Simulation summary

Compound	Space group	System	Theory	Density of states within about 0.2 eV of the Fermi level [states/eV per atom]
Ba₈Sr₆Ir	R3̄, No. 148	(0001) slab, 14.1 Å thick film	GGA-PBEsol	1.143